vacuum-separated Hf0.5Zr0.5O2 (011) slab containing 8 cation layers and constructed from the monoclinic structure (space group P21/c), Hf and Zr on alternate atomic planes, top and bottom surfaces each with 1 × (2 Cl in place of one O) per 38 Å² cell
functional: r²SCAN+rVV10
remark: not checked against measurements
spacing between cation layers 1 and 2 (counted from the face with the higher vacuum level): 1.475 Å
spacing between cation layers 2 and 3 (counted from the face with the higher vacuum level): 2.162 Å
spacing between cation layers 3 and 4 (counted from the face with the higher vacuum level): 1.530 Å
spacing between cation layers 4 and 5 (counted from the face with the higher vacuum level): 2.160 Å
spacing between cation layers 5 and 6 (counted from the face with the higher vacuum level): 1.533 Å
spacing between cation layers 6 and 7 (counted from the face with the higher vacuum level): 2.157 Å

8-cation-layer unsupported (100) slab of anatase TiO2 (space group I41/amd), 2×1 slab model with a 72 Å² cross section, 4 NH3 added to each of its two faces
functional: r²SCAN+rVV10
remark: not checked against measurements
spacing between cation layers 1 and 2 (counted from the surface, mean of both faces): 1.766 Å
spacing between cation layers 2 and 3 (counted from the surface, mean of both faces): 1.991 Å
spacing between cation layers 3 and 4 (counted from the surface, mean of both faces): 1.817 Å
spacing between cation layers 4 and 5 (counted from the surface, mean of both faces): 1.953 Å

freestanding (100)-oriented rutile SnO2 (P42/mnm) film 6 cation layers thick, 2×1 slab model with a 30 Å² cross section, 3 HF added to each of its two faces
functional: r²SCAN+rVV10
remark: not checked against measurements
spacing between cation layers 1 and 2 (counted from the surface, mean of both faces): 2.363 Å
spacing between cation layers 2 and 3 (counted from the surface, mean of both faces): 2.371 Å
spacing between cation layers 3 and 4 (counted from the surface, mean of both faces): 2.371 Å

vacuum-separated ZrO2 (001) slab containing 6 cation layers and constructed from the monoclinic structure (space group P21/c), surface loading of 3 H2O for every 27 Å² of each face
functional: r²SCAN+rVV10
remark: not checked against measurements
spacing between cation layers 1 and 2 (counted from the surface, mean of both faces): 2.572 Å
spacing between cation layers 2 and 3 (counted from the surface, mean of both faces): 2.584 Å
spacing between cation layers 3 and 4 (counted from the surface, mean of both faces): 2.597 Å